Formula, Symmetry, System, Method, Result
Mo-Co-Pt compound MoCo4Pt, No. 216, -, PBEsol, DOS near EF (about ±0.4 eV) 1.478 states/eV per atom; spin polarization P close to the Fermi level -43.89 %; highest spin moment of any atom 0.752 μB
titanium tantalum niobium carbide Ti4TaNb3C8, No. 12, "neutral niobium vacancy (site 1 of 2), 48 atoms/cell", PBEsol, DOS near EF (about ±0.4 eV) 0.259 states/eV per atom
Ni3Cu2Al3, P-1, -, r2SCAN, DOS near EF (about ±0.4 eV) 0.424 states/eV per atom
6R-TaS2, No. 160, "sulfur-site bismuth (site 4 of 4), site fraction 1/16", mTASK, DOS near EF (about ±0.4 eV) 0.426 states/eV per atom
Ni3Al3Ga, R-3m, -, r2SCAN, DOS near EF (about ±0.4 eV) 0.423 states/eV per atom
Ca-Zn-In-Ga compound Ca2Zn4In3Ga, No. 115, "neutral calcium on the indium site (5-fold site), 30 atoms/cell", r2SCAN, DOS near EF (about ±0.4 eV) 0.329 states/eV per atom
niobium silicide Nb5Si3, No. 69, "silicon-site manganese (site 2 of 3), site fraction 1/12", r2SCAN+rVV10, DOS near EF (about ±0.4 eV) 0.398 states/eV per atom; spin polarization P close to the Fermi level -8.19 %; total magnetization of the cell 3.85 μB; highest spin moment of any atom 3.225 μB
SnTaS2Se2, No. 164, "neutral tin on the tantalum site, 24 atoms/cell", rev-vdW-DF2, DOS near EF (about ±0.4 eV) 0.274 states/eV per atom
ytterbium rhodium silicide YbRh2Si2, No. 139, -, SG4, DOS near EF (about ±0.4 eV) 0.346 states/eV per atom
NbPtCu, P-6m2, "neutral Nb vacancy, 36-atom cell", HSE06, DOS near EF (about ±0.4 eV) 0.516 states/eV per atom
Co-Ni-Cu compound Co3Ni2Cu5, No. 156, "copper-site iron (site 1 of 5), doped with 20% iron", HSE06, DOS near EF (about ±0.4 eV) 0.424 states/eV per atom; spin polarization P close to the Fermi level -46.84 %; total magnetization of the cell 10.23 μB; highest spin moment of any atom 3.179 μB
Sr-Rh-Sn compound Sr2Rh3Sn, No. 166, "tin-site bismuth, site fraction 1/4", HSE06, DOS near EF (about ±0.4 eV) 0.400 states/eV per atom